Formula; Space group; Case; Theory; Calculated direct band gap [eV]; experimental value
rhombohedral InGaO3 (0001) surface; #148; 14.1 Å thick film; PBE+D3(BJ); 1.778; bulk InGaO3 (β-Ga2O3 type, C2/m): band gap 3.3 eV (approximate)